DFT results

An atomically thin sheet of Sn2GeS3 was studied in WC (remark: doubtful: it includes the strain energy of another functional's geometry), where its alloy formation energy referenced to the corresponding GeS and SnS sheets equals 4.527 meV atom⁻¹.